Computed values

At the r²SCAN level, Li substituting for Ni (next to 4 Cu, 1 Sb and 3 Sn) in trigonal Ni6Cu3Sn2Sb in P-3m1, trigonal (1 in 24) shows a substitutional energy of -0.34 eV. At the r²SCAN level, W substituting for Mo in MoPd6Zn in P4/mmm (1 in 4) shows a substitutional energy of -0.02 eV. At the r²SCAN level, Lu substituting for Y (6-fold site) in Y3RuO7 in C2221 (1 in 12) (remark: not the ground state) shows a substitutional energy of 0.32 eV. At the HSE06 level, Cd substituting for Al (site 2 of 2) in rhombohedral Ga2AlAs3 in R3, rhombohedral (1 in 4) (remark: doubtful: it includes the strain energy of another functional's geometry) shows a substitutional energy of 1.83 eV. At the PBEsol level, Sb substituting for Hf in hexagonal Hf2S in P6_3/mmc, hexagonal (1 in 16) shows a substitutional energy of 1.38 eV. According to r²SCAN+rVV10, Mn substituting for Ta (3-fold site) in rhombohedral Ta2NbMoC3 in R3m, rhombohedral (1 in 8) has a substitutional energy of 0.39 eV. According to PBEsol, Mo substituting for Ta in tetragonal MgTa2Pd9 in P4/mmm, tetragonal (1 in 8) has a substitutional energy of 2.11 eV. According to PBEsol, Ti substituting for vanadium in sulvanite-type Cu3VTe4 (1 in 4) has a substitutional energy of -0.82 eV. At the PET-MAD-S 1.6 (machine-learned potential) level, Te substituting for S (site 1 of 2) in rhombohedral Sc8As3SeS4 in R-3m, rhombohedral (1 in 8) shows a substitutional energy of 2.23 eV. According to PBEsol, Pt substituting for Pd (site 2 of 3) in Ba2Pd4SbBi3 in C222 (1 in 12) has a substitutional energy of 0.17 eV. According to PBEsol+D3, Cs substituting for Ba (next to 4 Cl and 2 Si) in monoclinic Ba4SiCl4 in C2/m, monoclinic (1 in 12) (remark: doubtful: it includes the strain energy of another functional's geometry) has a substitutional energy of 0.94 eV. At the r²SCAN+rVV10 level, Mn substituting for Al in TaCo2Al in Fm-3m (1 in 8) shows a substitutional energy of 0.77 eV. At the PET-OMAD-S (machine-learned potential) level, Br substituting for Se (site 1 of 4) in rhombohedral Sc2GeSe4 in R3m, rhombohedral (1 in 16) (remark: doubtful: it includes the strain energy of another functional's geometry) shows a substitutional energy of -0.43 eV. According to SCAN, Al substituting for Sn (next to 2 Ge and 2 Si) in triclinic Sn2GeSi9 in P1, triclinic (1 in 4) (remark: doubtful: it includes the strain energy of another functional's geometry) has a substitutional energy of -0.15 eV. At the r²SCAN+D3(BJ) level, Zn substituting for Li (site 2 of 2) in CsLi2YBr6 in P1 (1 in 6) (remark: doubtful: it includes the strain energy of another functional's geometry) shows a substitutional energy of 3.60 eV. At the vdW-DF3-opt2 level, Zr substituting for Ca in orthorhombic CaIr2Sn2 in Cmme, orthorhombic (1 in 6) (remark: doubtful: it includes the strain energy of another functional's geometry) shows a substitutional energy of 0.69 eV.